Calculated properties

Within DFT-LDA, an antimony atom occupying a silicon lattice site (site 4 of 7) in monoclinic Si$_7$C$_3$ (#8) (sublattice concentration 1/21) (remark: doubtful: it includes the strain energy of another functional's geometry) is found to have a substitutional energy of 1.53 eV.
A titanium atom occupying a niobium lattice site in tetragonal MgNbPd$_6$ (#123) (sublattice concentration 1/4) was studied in SevenNet-0 (machine-learned potential), where its substitutional energy equals -0.78 eV.
A molybdenum atom occupying a chromium lattice site in cubic HfCrRuAl (#216) (sublattice concentration 1/8) was studied in DFT (r2SCAN), where its substitutional energy equals 0.95 eV.
Within PET-OMat-S (machine-learned potential), a gallium atom occupying a gold lattice site in tetragonal AuCu$_2$Zn (#139) (sublattice concentration 1/8) is found to have a substitutional energy of 0.01 eV.